rutile TiO2 with 1 Ti replaced by Al and 1 by Ta in a supercell of 8 formula units, lowest-energy config. found, (110) film, ε_biaxial = 0%, SG Cm, ideal rutile axes a ≤ b | r2SCAN+rVV10 (remark: this method missed its lab check; for one orientation of the dopants; the cell is polar, so this may be a frozen ferroelectric's response; r2SCAN+rVV10 missed a lab check of how strain shifts anatase's soft mode; undoped rutile TiO2 comes out much too soft) | soft-mode frequency along a: 116 cm-1 | soft-mode frequency along b: 116 cm-1 | soft-mode frequency along c: 116 cm-1 | soft-mode share of the ionic permittivity along a: 0.20 | soft-mode share of the ionic permittivity along b: 0.20 | soft-mode share of the ionic permittivity along c: 0.12